Task: estimate the HSE result for the Sb-Si pair (Sb_Si–Si_i) in Si (charge 0, spin 1/2, about Cs symmetry, nucleus: Si with 4 Si at 2.33 to 2.36 Å, 5.25 Å from the atom with the most spin, mean of 2 alike) (remark: the isotropic part lacks core polarization).
Answer: smallest-magnitude principal value of the ²⁹Si hyperfine tensor -18.6 MHz, ²⁹Si hyperfine parameter A_2 (principal values ordered by magnitude) -18.9 MHz and ²⁹Si HF tensor principal value A_ii (largest in magnitude) -23.4 MHz